single rhodium adatom on a bare NiAl(110) surface, unreacted on the surface
functional: r2SCAN+rVV10
remark: this method missed its lab check
energy required to remove the adatom from the surface to vacuum as a free atom: 4.60 eV

isolated molybdenum adatom on the clean (0001) face of alpha-phase Al2O3, unreacted on the surface
functional: r2SCAN+rVV10
remark: this method missed its lab check
energy required to remove the adatom from the surface to vacuum as a free atom: 1.28 eV

single Ir adatom on bare rutile TiO2(110), unreacted on the surface
functional: DFT (PBEsol)
remark: the same calculation in r2SCAN+rVV10 missed its lab check; depends on the slab's thickness
energy required to remove the adatom from the surface to vacuum as a free atom: 3.26 eV

individual Au adatom on the bare Ta-terminated (0001) face of θ-phase TaN, unreacted on the surface
functional: DFT (PBEsol)
remark: the same calculation in r2SCAN+rVV10 missed its lab check
energy required to remove the adatom from the surface to vacuum as a free atom: 4.61 eV

single Ir adatom on Si(100)-(2×1), with one OH and one H on each dimer, and every OH on the same side of the row, not restricted to non-reactive adsorption
functional: rev-vdW-DF2
remark: the same calculation in r2SCAN+rVV10 missed its lab check; an atom lies within the surface; it reacts with the surface, and a lower structure may well be missing
energy required to remove the adatom from the surface to vacuum as a free atom: 6.17 eV

a single Cu adatom on α-cristobalite SiO2(101) with 4.9 single silanols per nm², unreacted with the surface
functional: HSE06+D3(BJ)//r2SCAN+rVV10
remark: the same calculation in r2SCAN+rVV10 missed its lab check
energy required to remove the adatom from the surface to vacuum as a free atom: 0.42 eV

Rh/β-Si3N4(0001) (single adatom, clean surface), unreacted on the surface
functional: rev-vdW-DF2
remark: the same calculation in r2SCAN+rVV10 missed its lab check; the surface is metastable, as it has a lower form
energy required to remove the adatom from the surface to vacuum as a free atom: 5.33 eV

atomic Ni on a single HfS2 sheet (1T polytype, isolated adatom), unreacted on the surface
functional: rev-vdW-DF2
remark: the same calculation in r2SCAN+rVV10 missed its lab check; the program warned about an electronic state
energy required to remove the adatom from the surface to vacuum as a free atom: 4.44 eV

a single Ir adatom on bare TiN(111), ending in Ti, unreacted with the surface
functional: RPBE
remark: the same calculation in r2SCAN+rVV10 missed its lab check; the slab's magnetism may be an artefact
energy required to remove the adatom from the surface to vacuum as a free atom: 7.23 eV

single ruthenium adatom on a bare GaAs(110) surface, not restricted to non-reactive adsorption
functional: DFT (PBEsol)
remark: the same calculation in r2SCAN+rVV10 missed its lab check; it reacts with the surface, and a lower structure may well be missing
energy required to remove the adatom from the surface to vacuum as a free atom: 5.52 eV

single Mn adatom on monolayer WSe2, unreacted on the surface
functional: r2SCAN+rVV10
remark: this method missed its lab check
energy required to remove the adatom from the surface to vacuum as a free atom: 0.53 eV

single Ni atom adsorbed on bare Ge(100) in the p(2×2) asymmetric-dimer reconstruction, not restricted to non-reactive adsorption
functional: rev-vdW-DF2
remark: the same calculation in r2SCAN+rVV10 missed its lab check; an atom lies within the surface; it reacts with the surface, and a lower structure may well be missing; the program warned about an electronic state
energy required to remove the adatom from the surface to vacuum as a free atom: 4.16 eV

single Sb adatom on monolayer h-BN, unreacted on the surface
functional: DFT (PBEsol)
remark: the same calculation in r2SCAN+rVV10 missed its lab check
energy required to remove the adatom from the surface to vacuum as a free atom: 0.05 eV

single molybdenum adatom on a bare InP(110) surface, not restricted to non-reactive adsorption
functional: HSE06+D3(BJ)//r2SCAN+rVV10
remark: the same calculation in r2SCAN+rVV10 missed its lab check; it reacts with the surface, and a lower structure may well be missing
energy required to remove the adatom from the surface to vacuum as a free atom: 3.52 eV

Cu_1 on bare monoclinic HfO2(-111), unreacted on the surface
functional: DFT (PBEsol)
remark: the same calculation in r2SCAN+rVV10 missed its lab check
energy required to remove the adatom from the surface to vacuum as a free atom: 1.47 eV

individual Mo atom on the (100) surface of Cu, unreacted on the surface
functional: DFT (PBEsol)
remark: the same calculation in r2SCAN+rVV10 missed its lab check
energy required to remove the adatom from the surface to vacuum as a free atom: 3.16 eV

a single Re adatom on graphene, unreacted with the surface
functional: rev-vdW-DF2
remark: the same calculation in r2SCAN+rVV10 missed its lab check
energy required to remove the adatom from the surface to vacuum as a free atom: 0.20 eV

single Ir adatom on Si0.5Ge0.5(100)-(2×1), with one H on each dimer atom, not restricted to non-reactive adsorption
functional: rev-vdW-DF2
remark: the same calculation in r2SCAN+rVV10 missed its lab check; it reacts with the surface, and a lower structure may well be missing
energy required to remove the adatom from the surface to vacuum as a free atom: 5.80 eV

a single Ir adatom on Pt(111), unreacted with the surface
functional: r2SCAN+rVV10
remark: this method missed its lab check; includes a change of the slab's own moment; the program warned about an electronic state
energy required to remove the adatom from the surface to vacuum as a free atom: 5.04 eV

single In adatom on a free monolayer of MoS2, with one top S in 16 missing, unreacted on the surface
functional: r2SCAN+rVV10
remark: this method missed its lab check
energy required to remove the adatom from the surface to vacuum as a free atom: 2.63 eV

Pt/β-Mo2N(001) (single adatom, clean surface), unreacted on the surface
functional: RPBE
remark: the same calculation in r2SCAN+rVV10 missed its lab check
energy required to remove the adatom from the surface to vacuum as a free atom: 5.13 eV

a single Ta adatom on bare GaN(10-10), unreacted with the surface
functional: HSE06+D3(BJ)//r2SCAN+rVV10
remark: the same calculation in r2SCAN+rVV10 missed its lab check
energy required to remove the adatom from the surface to vacuum as a free atom: 5.90 eV

individual Mo atom on the (110) surface of W, unreacted on the surface
functional: r2SCAN+rVV10
remark: this method missed its lab check
energy required to remove the adatom from the surface to vacuum as a free atom: 5.24 eV

single Mo adatom on bare bixbyite In2O3(111), not restricted to non-reactive adsorption
functional: HSE06+D3(BJ)//r2SCAN+rVV10
remark: the same calculation in r2SCAN+rVV10 missed its lab check; it reacts with the surface, and a lower structure may well be missing
energy required to remove the adatom from the surface to vacuum as a free atom: 3.78 eV

individual Ir atom on the (111) surface of Al, not restricted to non-reactive adsorption
functional: r2SCAN+rVV10
remark: this method missed its lab check; it reacts with the surface, and a lower structure may well be missing
energy required to remove the adatom from the surface to vacuum as a free atom: 6.72 eV

isolated iridium adatom on Ru(0001) at full hydrogen coverage of the fcc hollows, not restricted to non-reactive adsorption
functional: DFT (PBEsol)
remark: the same calculation in r2SCAN+rVV10 missed its lab check; it reacts with the surface, and a lower structure may well be missing
energy required to remove the adatom from the surface to vacuum as a free atom: 6.16 eV

single aluminum adatom on a bare MgO(100) surface, unreacted on the surface
functional: DFT (PBEsol)
remark: the same calculation in r2SCAN+rVV10 missed its lab check
energy required to remove the adatom from the surface to vacuum as a free atom: 1.41 eV